Calculated properties

* monoclinic WO3 [P2_1/c, #14], neutral O vacancy (site 1 of 6), 32-atom cell: DFT-r2SCAN (remark: doubtful: the moment doesn't fit the electron count, so bands are partly filled on this k-mesh) total magnetization of the cell 0.666 μ_B, highest spin moment of any atom 0.197 μ_B
* ordered Na0.5Li0.5CrF4 [Immm, #71], Co-for-Cr substitution, 1 in 6: WC (remark: doubtful: the moment doesn't fit the electron count, so bands are partly filled on this k-mesh) total magnetization of the cell 18.05 μ_B, highest spin moment of any atom 2.927 μ_B
* vacancy-ordered double perovskite Cs2PtCl6, neutral Pt vacancy, 36-atom cell: DFT-r2SCAN total magnetization of the cell 4 μ_B, highest spin moment of any atom 0.688 μ_B
* GaP, neutral Ga vacancy, 32-atom cell: DFT (LDA) (remark: doubtful: the moment doesn't fit the electron count, so bands are partly filled on this k-mesh) total magnetization of the cell 1.83 μ_B, highest spin moment of any atom 0.121 μ_B
* GaAl2B3N6 [P3m1, #156], Ge-for-B substitution (site 2 of 3), 1 in 12: DFT-PBEsol (remark: doubtful) total magnetization of the cell 0.440 μ_B, highest spin moment of any atom 0.042 μ_B
* ferroselite (FeSe2), neutral antisite Se on the Fe sublattice, 24-atom cell: DFT-PBEsol (remark: doubtful: the moment doesn't fit the electron count, so bands are partly filled on this k-mesh) total magnetization of the cell 1.852 μ_B, highest spin moment of any atom 0.367 μ_B
* TaSbV2O10 [P4], neutral V vacancy, 28-atom cell: DFT-PBE total magnetization of the cell 5 μ_B, highest spin moment of any atom 0.793 μ_B
* Cd4SSe2Te [Pm], neutral Cd vacancy (site 3 of 4), 32-atom cell: PBE0 (remark: doubtful) total magnetization of the cell 0.005 μ_B
* GeSi5N8 [R-3m], neutral Si vacancy (6-fold site), 28-atom cell: DFT (LDA) total magnetization of the cell 0.011 μ_B, highest spin moment of any atom 0.002 μ_B
* ordered PbZr0.5Ti0.5O3 [P4mm, #99], N-for-O substitution (next to 1 Zr), 1 in 24: DFT-r2SCAN (remark: doubtful) total magnetization of the cell 1 μ_B
* ordered W0.5Mo0.5SSe [P-6m2, #187], neutral antisite Mo on the S sublattice, 24-atom cell: DFT-PBE total magnetization of the cell 2 μ_B, highest spin moment of any atom 2.151 μ_B
* ordered Ge0.25Si0.75 [P3m1, #156], Mg-for-Si substitution (site 5 of 9), 1 in 27: DFT-PBEsol (remark: doubtful: the moment doesn't fit the electron count, so bands are partly filled on this k-mesh) total magnetization of the cell 0.712 μ_B, highest spin moment of any atom 0.045 μ_B
* ordered Hf0.75Zr0.25O2 [Amm2, #38], Nb-for-Hf substitution (site 2 of 2), 1 in 6: LAK total magnetization of the cell 1 μ_B, highest spin moment of any atom 0.781 μ_B
* rhombohedral BiFeO3 [R3c, #161], Ti-for-Fe substitution, 1 in 6: optB88-vdW (remark: doubtful: the moment doesn't fit the electron count, so bands are partly filled on this k-mesh) total magnetization of the cell 4.377 μ_B, highest spin moment of any atom 3.624 μ_B
* NaLi2H3 [P-3m1, #164], Ca-for-Na substitution, 1 in 9: PW91 (remark: doubtful: a missing or small moment may come from starting with too little spin, or none) total magnetization of the cell 0.000 μ_B, highest spin moment of any atom 0.000 μ_B
* ordered Ge0.75Si0.25O2 [Pmmm, #47], Bi-for-Ge substitution (site 1 of 3), 1 in 9: DFT-PBE (remark: doubtful) total magnetization of the cell 0.109 μ_B, highest spin moment of any atom 0.027 μ_B
* ZnSiN2 [P3m1, #156], Cu-for-Zn substitution, 1 in 9: DFT-PBE total magnetization of the cell 0.997 μ_B, highest spin moment of any atom 0.316 μ_B
* ordered Cd0.5Mg0.5S0.5Se0.5 [P3m1, #156], Ag-for-Cd substitution, 1 in 9: DFT-PBEsol (remark: doubtful) total magnetization of the cell 0.269 μ_B, highest spin moment of any atom 0.051 μ_B
* alpha-cristobalite GeO2 [P41212], Ga substituting for Ge, 12.5% Ga: DFT-r2SCAN total magnetization of the cell 1 μ_B, highest spin moment of any atom 0.134 μ_B
* ZnTe [P63mc], neutral Zn vacancy (site 2 of 2), 32-atom cell: DFT-PBEsol (remark: doubtful) total magnetization of the cell 0.115 μ_B, highest spin moment of any atom 0.012 μ_B
* Si3Ge2Sn [P3m1, #156], P-for-Ge substitution (next to 4 Si), under +1% of biaxial strain in the (0001) plane (on the ordered crystal's own axes), 1 in 8: DFT-PBEsol (remark: doubtful: the moment doesn't fit the electron count, so bands are partly filled on this k-mesh) total magnetization of the cell 0.511 μ_B, highest spin moment of any atom 0.023 μ_B
* hexagonal ZnS, Au-for-Zn substitution, 5.56% Au: DFT-PBEsol (remark: doubtful: the moment doesn't fit the electron count, so bands are partly filled on this k-mesh) total magnetization of the cell 0.806 μ_B, highest spin moment of any atom 0.184 μ_B
* ordered Mg0.5Zn0.5SiO3 [R3, #146], vanadium-for-Si substitution (site 1 of 2), 1 in 8: DFT-r2SCAN total magnetization of the cell 1 μ_B, highest spin moment of any atom 0.798 μ_B
* CoSbS [P2_13, #198], neutral Sb vacancy, 24-atom cell: DFT-PBEsol (remark: doubtful: the moment doesn't fit the electron count, so bands are partly filled on this k-mesh) total magnetization of the cell 0.804 μ_B, highest spin moment of any atom 0.193 μ_B